We ran r²SCAN on MoRh (P4/mmm) (-2.4% biaxial strain in the (001) plane) and found that its cell length a is 2.662 Å, its c-axis length is 3.975 Å, its ρ is 11.72 g/cm^3, its nearest-neighbor distance averaged over all atoms is 2.662 Å, its shortest center-to-vertex distance in the Rh coordination polyhedron is 2.662 Å and its longest Rh bond length in the first coordination shell is 2.738 Å.
When KHS (No. 26) is calculated with GGA-PBEsol, the ρ is 1.302 g/cm^3, the nearest-neighbor distance averaged over all atoms is 1.954 Å, the cell length a is 8.450 Å, the lattice parameter b is 4.669 Å, the c-axis length is 9.330 Å and the average distance from the K site to its 4 nearest neighbors is 3.151 Å. In the lab, KHS (rhombohedral, R-3m) shows a density of 1.69 g/cm³ (directly measured, not from X-rays).
We ran r²SCAN on scheelite ZrGeO4 (+6.75% [100]/[001] shear strain) (remark: doubtful) and found that its electron effective mass is 0.99 mₑ.
When CuZrF6 (No. 87) is calculated with optB88-vdW, the largest local spin magnetic moment μ_spin is 0.750 Bohr magnetons.
We ran SevenNet-0+D3(BJ) (machine-learned potential) on C5H13Cl3N2Mn (No. 4) (remark: without LO-TO splitting) and found that its highest optical phonon frequency at Γ is 3173 cm⁻¹.
We ran r²SCAN on BaSrZnBi2 (No. 36) and found that its ρ is 6.569 g/cm^3, its nearest-neighbor distance averaged over all atoms is 3.104 Å, its cell length a is 4.852 Å, its lattice parameter b is 18.54 Å, its c-axis length is 7.960 Å and its average distance from the Sr site to its 7 nearest neighbors is 3.366 Å.
We ran GGA-PBEsol on LaCsSe2 (R-3m) and found that its ρ is 5.111 g/cm^3, its nearest-neighbor distance averaged over all atoms is 3.154 Å, its cell length a is 4.429 Å, its c-axis length is 24.66 Å and its average distance from the La site to its 6 nearest neighbors is 3.007 Å.
When Nb2MoPt (No. 123) is calculated with r2SCAN+SOC, the atomic volume is 17 Å³ per atom.
We ran r²SCAN on Pd3O8 (No. 148) (cell parameters taken from Ni3O8) and found that its electronic DOS in a window of about ±0.4 eV centered on the Fermi energy is 0.473 states/eV per atom.
We ran r²SCAN on CaAu4In2 (No. 139) (cell parameters taken from CaAu4Ag2) and found that its electronic DOS in a window of about ±0.2 eV centered on the Fermi energy is 0.302 states/eV per atom.
We ran HSE on NiAg2Cu2Ir2 (No. 1) (P1 chemical order, 68% hetero-pairs) (remark: doubtful: it includes the strain energy of another functional's geometry) and found that its E_rel (reference: Cm ordering, 82% unlike pairs) is -44.39 meV atom⁻¹.
We ran r²SCAN on GePbC (I41md) and found that its electronic DOS in a window of about ±0.2 eV centered on the Fermi energy is 0.477 states/eV per atom.
We ran r²SCAN on TiNi6Ga (P4/mmm) and found that its atomic volume is 11 Å³ per atom.
When Nb2Ti4Ta3 (No. 164) is calculated with SevenNet-l3i5 (machine-learned potential), the elastic stiffness constant C44 is 19.27 GPa, the ν_VRH is 0.455, the longitudinal wave speed cL in a polycrystal is 4.100 km s⁻¹, the transverse sound velocity vt of the polycrystalline aggregate is 1.177 km s⁻¹ and the elastic Debye temperature θD is 153.4 K.
We ran rev-vdW-DF2 on FeRuIr4 (No. 10) and found that its electronic DOS in a window of about ±0.2 eV centered on the Fermi energy is 1.016 states/eV per atom, its spin polarization near the Fermi level is 3.48 % and its largest local spin magnetic moment μ_spin is 1.851 Bohr magnetons.
When BeHg4Se5 (No. 82) ((100) in-plane biaxial strain of -0.8%) is calculated with PET-OMat-S (machine-learned potential), the strain energy is 0.615 meV atom⁻¹ and the average in-plane stress (tensile positive) is -0.458 GPa.
We ran AM05 on RbKZnS (No. 216) and found that its lowest zone-center optical phonon frequency (negative if imaginary) is 51.02 cm⁻¹.
When MgMnSi (No. 129) is calculated with SevenNet-0 (machine-learned potential) (remark: doubtful: it relaxed to a cell whose proportions differ from the given one's by over 8%), the formation enthalpy is -0.2 eV/atom.
We ran MACE-MPA-0 (machine-learned potential) on InGaP2 (P3m1) and found that its atomic volume is 24 Å³ per atom.
When Lu2AlNbO7 (Cm) (+0.8% biaxial strain in the (001) plane) is calculated with LAK (remark: doubtful), the electron effective mass is 2.79 mₑ.
When GaIn3N4 (No. 12) is calculated with r²SCAN, the atomic volume is 12 Å³ per atom.
When GaAl3BSb5 (No. 160) is calculated with GGA-PBEsol, the electronic DOS in a window of about ±0.2 eV centered on the Fermi energy is 0.035 states/eV per atom.
We ran r²SCAN on BiVO4 (No. 63) and found that its strong-absorption onset (α = 10 μm⁻¹) is 2.939 eV, its reflectivity at 589 nm is 17.82 %, its n at 589 nm is 2.461, its k at 589 nm is 0.000 and its n at 193 nm is 2.592. As measured, BiVO4 (phase not stated) has a refractive index of 2.45 (at 670 nm, mean index).
We ran SevenNet-0 (machine-learned potential) on Pt6Te5S (No. 155) and found that its atomic volume is 22 Å³ per atom.
We ran GGA-PBEsol on La4Al3 (No. 148) and found that its elastic stiffness constant C33 is 101.0 GPa, its elastic stiffness constant C44 is 12.05 GPa, its ν_VRH is 0.343, its longitudinal wave speed cL in a polycrystal is 3.639 km s⁻¹, its transverse sound velocity vt of the polycrystalline aggregate is 1.777 km s⁻¹ and its elastic Debye temperature θD is 198.0 K.
We ran GGA-PBEsol on Rh7Al (No. 225) (remark: without LO-TO splitting) and found that its highest optical phonon frequency at Γ is 288 cm⁻¹.
When Sr2CdSeO6 (No. 225) (cell parameters taken from Ba2CdSeO6) is calculated with HSE, the ν_VRH is 0.323, the longitudinal wave speed cL in a polycrystal is 5.177 km s⁻¹, the transverse sound velocity vt of the polycrystalline aggregate is 2.647 km s⁻¹ and the elastic Debye temperature θD is 369.9 K.
When Cd3Pb2Se5 (Imm2) is calculated with N12-SX, the calculated minimum direct energy gap is 2.421 eV.
When Ta2AgCo3Ni2 (No. 65) is calculated with AM05, the electronic DOS in a window of about ±0.2 eV centered on the Fermi energy is 0.366 states/eV per atom.
We ran r2SCAN+rVV10 on PbAt2 (No. 186) and found that its atomic volume is 45 Å³ per atom.
When Lu2CrAlO6 (No. 123) is calculated with GGA-PBEsol (remark: not the ground state), the bulk modulus B0 is 216 GPa.
We ran PET-OMat-S (machine-learned potential) on Y8AsP3Sb4 (No. 139) and found that its bulk modulus B0 is 68 GPa.